DFT results

monoclinic Cu8Al4CrGeO14 (Cm, no. 8); r2SCAN+U; shear modulus: 62 GPa; Young's modulus: 166 GPa
orthorhombic ZrMoMn intermetallic (Imma, no. 74); r²SCAN; net magnetic moment: 0.00 μB/atom
orthorhombic calcium scandium sulfide (CaSc2S4) (Pnma, no. 62); r²SCAN; net magnetic moment: 0.00 μB/atom
Zr3Ti2Mn3 (R3m); r²SCAN; formation energy: -0.05 eV/atom
Si2S5 (I41/acd); r2SCAN+rVV10; volume: 25.9 Å³/atom
trigonal zinc niobium selenide (Zn2Nb2Se5) (P-3m1, no. 164); r2SCAN+rVV10; net magnetic moment: 0.00 μB/atom
monoclinic NbVO4F2 (P21, no. 4); r2SCAN+rVV10; formation energy: -2.84 eV/atom
cubic cesium cobalt oxide (Cs7Co7O16) (P-43m, no. 215); r2SCAN+U; density: 4.39 g/cm³; energy above competing phases: 121 meV/atom
trigonal RhSbTeO6 (P-31c, no. 163); r2SCAN+rVV10; formation energy: -1.17 eV/atom
trigonal iron palladium fluoride (FePdF4) (P-3, no. 147); r2SCAN+U; net magnetic moment: 0.28 μB/atom
orthorhombic yttrium niobium palladium selenide (YNbPd2Se5) (Amm2, no. 38); r2SCAN+rVV10; largest atomic moment: 0.49 μB; magnetisation: 0.00 T; size of the spin polarisation at Fermi level: 0.00 %; lead of parallel spins over the best other order: -5 meV per magnetic atom
tetragonal bismuth magnesium telluride (Bi2Mg8Te5) (I-4m2, no. 119); r2SCAN+rVV10; bulk modulus: 38 GPa
rhombohedral cesium barium iodide (Cs2BaI4) (R-3, no. 148); HSE; calculated least direct gap: 4.64 eV
tetragonal Zn2GeO3 (P4/nmm, no. 129); r²SCAN; formation energy: -1.26 eV/atom
rhombohedral ordered CrBr1.5Cl1.5 (R32, no. 155); r2SCAN+U; net magnetic moment: 0.75 μB/atom
orthorhombic ScSbF6 (Pna21, no. 33); r2SCAN+rVV10; formation energy: -3.38 eV/atom
trigonal Al6ON3 (P3m1, no. 156); r²SCAN; density: 3.09 g/cm³; energy above competing phases: 98 meV/atom; cohesive energy: 5.31 eV/atom; states at Fermi level: 0.13 per eV per atom
Cs2BaTe2O8 (Cm); r²SCAN; density: 4.93 g/cm³; energy above competing phases: 35 meV/atom; cohesive energy: 4.05 eV/atom
tetragonal lithium iron cobalt arsenide (Li8Fe7CoAs8) (P-4m2, no. 115); r²SCAN (remark: the magnetic order is undecided); largest atomic moment: 2.86 μB; magnetisation: 0.00 T; size of the spin polarisation at Fermi level: 0.00 %
triclinic K2Nb3SbO11 (P1, no. 1); r²SCAN; bulk modulus: 159 GPa
Cr2ZnGe (P21/m); r²SCAN; largest atomic moment: 3.27 μB; magnetisation: 0.00 T; size of the spin polarisation at Fermi level: 0.00 %; lead of parallel spins over the best other order: -286 meV per magnetic atom
hexagonal titanium manganese germanide (TiMnGe) (P-62m, no. 189), double counting: fixed, kelvin: 600; PBEsol+DMFT at 600 K with a fixed double counting, paramagnetic; paramagnet's gap by DMFT: 0.0 eV; mass enhancement by DMFT: 1.40; electronic heat capacity coefficient γ by DMFT, per formula unit: 3.6 mJ/(mol K²); paramagnet's largest lasting local moment along one axis by DMFT: 0.40 μB; largest instantaneous local moment along one axis by DMFT: 1.99 μB
triclinic yttrium tantalum fluoride (YTaF8) (P-1, no. 2); HSE06+D3; calculated band gap: 7.46 eV
orthorhombic HfRh6Zn5 intermetallic (Cmmm, no. 65); r²SCAN; bulk modulus: 196 GPa
monoclinic neodymium titanium vanadium oxide (Nd2TiVO6) (C2/c, no. 15); r²SCAN; volume: 11.9 Å³/atom
monoclinic Ga2AlSbTe6 (P21/c, no. 14); r2SCAN+rVV10; net magnetic moment: 0.00 μB/atom
tetragonal Ti2TaFe4Ru2Ge3 (I4/mmm, no. 139); r²SCAN; net magnetic moment: 0.00 μB/atom
monoclinic BaMnSbSe4 (C2/m, no. 12); r²SCAN; volume: 32.0 Å³/atom
hexagonal Fe3Ni13 intermetallic (P-6m2, no. 187); r²SCAN; formation energy: -0.08 eV/atom
tetragonal barium chromium ruthenium hydride (BaCrRuH6) (P43, no. 78); r²SCAN; largest atomic moment: 2.74 μB; magnetisation: 0.00 T; lead of parallel spins over the best other order: -26.2 meV per magnetic atom
monoclinic sodium nickel aluminum oxide (Na10Ni7Al12O36) (C2/m, no. 12); r²SCAN; density: 3.91 g/cm³; energy above competing phases: 18 meV/atom; cohesive energy: 5.19 eV/atom
triclinic palladium zirconium oxide (PdZrO3) (P-1, no. 2); r²SCAN; formation energy: -2.37 eV/atom